Calculated properties

transition-state theory on r2SCAN+rVV10 run on Zr monomer at a close-packed step on Pt(100) (remark: this method missed its lab check on barriers; the adatom is metastable, as it's lower once it enters or rearranges the surface; the program warned about an electronic state) finished: per-path rate constant for interlayer hopping down the step at 25 °C = 6e-18 s⁻¹, per-path rate constant for interlayer hopping down the step at 100 °C = 5.5e-12 s⁻¹, per-path rate constant for interlayer hopping down the step at 250 °C = 3.4e-05 s⁻¹, per-path rate constant for interlayer hopping down the step at 400 °C = 0.20 s⁻¹